Simulation summary

rhombohedral NiLaO3 by hybrid DFT (HSE06) → sizes of the largest moments within atomic spheres (Ni) 1.32 μB
tetragonal Al3Co2Mn (P4/mmm) by DFT (r2SCAN) → mean Bader charge (Mn) -0.75 e, mean Bader charge (Co) -2.15 e, mean Bader charge (Al) 1.69 e
Y2RuPt3Ga4 (P-4m2) by DFT (r2SCAN) → calculated band gap with spin-orbit coupling 0.00 eV
orthorhombic In2RhSm (Cmcm) by DFT (r2SCAN) → colour CIELAB (L*) 75, colour CIELAB (a*) 2, colour CIELAB (b*) -3, colour CIELAB (C*) 3
monoclinic CdTl2Br8 (C2/m) by r2SCAN+rVV10 → nearest neighbours (Tl–Br) 2.53 Å, nearest neighbours (Cd–Br) 2.77 Å
triclinic C14H10BrNO2 (P-1) by r2SCAN+rVV10 → electron mass (at 4° from the normal to the bc plane) 1.8 m_e, electron mass (at 16° from [01−1]) 2.9 m_e, electron mass (at 8° from [011]) 3.9 m_e
tetragonal Bi2NiZr4 (I4/mcm) by DFT (r2SCAN) → electrons per atom (filled shells, Zr 4d) 3.1, band centre from the Fermi level (filled shells, Zr 4d) -1.78 eV, electrons per atom (filled shells, Ni 3d) 8.7, band centre from the Fermi level (filled shells, Ni 3d) -2.67 eV, electrons per atom (filled shells, Bi 6s) 1.7, band centre from the Fermi level (filled shells, Bi 6s) -11.27 eV
triclinic V3MgO6 (P1) by r2SCAN+U → effective density of valence states at 300 K 3.3e+20 per cm³, distance to the next valence band of its spin 0.20 eV, distance to the valence top of the other spin 2.47 eV